First-principles data

Crystal, Space group, System, Functional, Result, expt.
Cr₄Sb₃AsO₁₆, Pmm2, -, r2SCAN+U, volumetric mass density 5.95 g/cm3; signed distance to the hull of all other phases (positive above) 13 meV per atom, -
Na(NH₃)NH₂, Cm, -, r²SCAN, volumetric mass density 1.25 g/cm3; E_coh 3.15 eV atom⁻¹, -
LiTi₂Cl₆, R3, -, r2SCAN+U+rVV10, volumetric mass density 2.71 g/cm3, -
Lu₂Pt₃Ge, P6₃/mmc, -, r²SCAN, volumetric mass density 15.66 g/cm3; signed distance to the hull of all other phases (positive above) 69 meV per atom; E_coh 6.06 eV atom⁻¹; density of states at the Fermi energy 0.24 per eV per atom, -
(C₂H₆SBr)₂(TeBr₆), P-1, -, rev-vdW-DF2, volumetric mass density 2.96 g/cm3, -
Zr₃Ti₂Si₃, P6₃/mcm, -, r²SCAN, volumetric mass density 5.38 g/cm3; E_coh 5.95 eV atom⁻¹; density of states at the Fermi energy 0.431 per eV per atom, -
Cs₃CuS₂, R-3c, -, r2SCAN+rVV10, volumetric mass density 3.84 g/cm3; signed distance to the hull of all other phases (positive above) -13 meV per atom; E_coh 3.20 eV atom⁻¹, -
Sr₂Co₂O₅, Pmc2₁, -, r2SCAN+U, volumetric mass density 5.17 g/cm3, -
Na₃Mn₄P₄, P4mm, -, r²SCAN, volumetric mass density 3.15 g/cm3; signed distance to the hull of all other phases (positive above) 57 meV per atom; E_coh 3.33 eV atom⁻¹; density of states at the Fermi energy 0.32 per eV per atom, -
GdHfF7, P21, -, r²SCAN, volumetric mass density 5.46 g/cm3; signed distance to the hull of all other phases (positive above) 13 meV per atom; E_coh 6.05 eV atom⁻¹, -
RbCaBi, P4/nmm, -, r2SCAN+rVV10, volumetric mass density 4.40 g/cm3; signed distance to the hull of all other phases (positive above) -92 meV per atom; E_coh 2.75 eV atom⁻¹, -
VMo₄GeB₂, I4/mcm, -, r²SCAN, volumetric mass density 8.79 g/cm3; signed distance to the hull of all other phases (positive above) -11 meV per atom; E_coh 5.89 eV atom⁻¹; density of states at the Fermi energy 0.55 per eV per atom, -
SnGe₂Br₄, P-3m1, -, r2SCAN+rVV10, volumetric mass density 4.39 g/cm3; signed distance to the hull of all other phases (positive above) 45 meV per atom; E_coh 3.06 eV atom⁻¹, -
K2MgCrF6, P42/mmc, -, r2SCAN+U, volumetric mass density 3.28 g/cm3; signed distance to the hull of all other phases (positive above) 40 meV per atom, -
FeOF, Pmn21, -, r2SCAN+rVV10, volumetric mass density 4.66 g/cm3; signed distance to the hull of all other phases (positive above) -2 meV per atom; E_coh 5.03 eV atom⁻¹, "FeOF (rutile, P42/mnm): density = 4.53 g/cm³ (directly observed density)"
Mn₄FeCo₇Si₄, Amm2, -, r²SCAN, volumetric mass density 7.66 g/cm3; signed distance to the hull of all other phases (positive above) 20 meV per atom; E_coh 4.78 eV atom⁻¹; density of states at the Fermi energy 0.34 per eV per atom, -
CaNiAl3Si, Cmcm, -, GGA-PBE, volumetric mass density 3.35 g/cm3; signed distance to the hull of all other phases (positive above) 57 meV per atom; E_coh 3.98 eV atom⁻¹; density of states at the Fermi energy 0.25 per eV per atom, -
Rb₂PdSe₂, Immm, -, r2SCAN+rVV10, volumetric mass density 5.01 g/cm3; signed distance to the hull of all other phases (positive above) -53 meV per atom; E_coh 3.35 eV atom⁻¹, -
CsScO2, P63/mmc, -, r²SCAN, volumetric mass density 5.40 g/cm3; E_coh 5.40 eV atom⁻¹, -
Eu₆In₂HCl, Fm-3m, -, r²SCAN, volumetric mass density 6.63 g/cm3; signed distance to the hull of all other phases (positive above) 104 meV per atom; E_coh 2.85 eV atom⁻¹; density of states at the Fermi energy 0.52 per eV per atom, -
K2S2O5, P21/m, -, r2SCAN+rVV10, volumetric mass density 2.43 g/cm3; signed distance to the hull of all other phases (positive above) 113 meV per atom; E_coh 4.20 eV atom⁻¹, density = 2.34 g/cm³ (K0_1 type)
Cr₄B₆O₁₅, P2₁, -, r2SCAN+U, volumetric mass density 3.23 g/cm3; signed distance to the hull of all other phases (positive above) 39 meV per atom, -
CsNiO₂, Cmce, -, r2SCAN+U, volumetric mass density 4.92 g/cm3; signed distance to the hull of all other phases (positive above) 47 meV per atom, -
NaMnAlAs₂, I-4m2, -, r²SCAN, volumetric mass density 3.86 g/cm3; E_coh 3.29 eV atom⁻¹, -
Fe₃Ge₂As, P6/mmm, -, r²SCAN, volumetric mass density 7.28 g/cm3; signed distance to the hull of all other phases (positive above) 67 meV per atom; E_coh 4.11 eV atom⁻¹; density of states at the Fermi energy 0.27 per eV per atom, -
MgSb₂O₄, I4/mmm, -, r2SCAN+rVV10, volumetric mass density 5.63 g/cm3; signed distance to the hull of all other phases (positive above) 119 meV per atom; E_coh 4.52 eV atom⁻¹, MgSb2O4 (P42/mbc): density = 5.09 g/cm³
NaCaZr2F11, C2/m, -, r²SCAN, volumetric mass density 3.23 g/cm3; signed distance to the hull of all other phases (positive above) 16 meV per atom; E_coh 5.58 eV atom⁻¹, -
Li₂FeN₂, Ibam, NSP calculation, r²SCAN, volumetric mass density 3.39 g/cm3; E_coh 3.81 eV atom⁻¹; density of states at the Fermi energy 0.615 per eV per atom, -
Cs₂KNiF₆, Fm-3m, -, r2SCAN+U, volumetric mass density 4.40 g/cm3, -
CdTa2O6, Aea2, -, r²SCAN, volumetric mass density 8.50 g/cm3; signed distance to the hull of all other phases (positive above) 28 meV per atom; E_coh 6.50 eV atom⁻¹, -
Sr₃LaMn₂O₈, Amm2, -, r2SCAN+U, volumetric mass density 5.73 g/cm3; signed distance to the hull of all other phases (positive above) -12 meV per atom; density of states at the Fermi energy 0.05 per eV per atom, -
NdCd₂, Fd-3m, -, GGA-PBE, volumetric mass density 7.97 g/cm3; signed distance to the hull of all other phases (positive above) 43 meV per atom; density of states at the Fermi energy 0.81 per eV per atom, -